Computed values

Calculations on vacancy-mediated Os diffusion in titanium nitride (TiN) (Fm-3m, cubic) (substitutional on the Ti site, paired with a Ti vacancy, chemical potentials limited by the elemental phases or spontaneous vacancy formation, competing compounds neglected) with RPBE on r²SCAN geometries (remark: the same calculation in r2SCAN missed its lab check; diffusion in real samples may be far faster) yield an activation energy of diffusion with equilibrium vacancies (Ti-rich) of 4.70 eV and an activation energy of diffusion with equilibrium vacancies (N-rich) of 2.94 eV.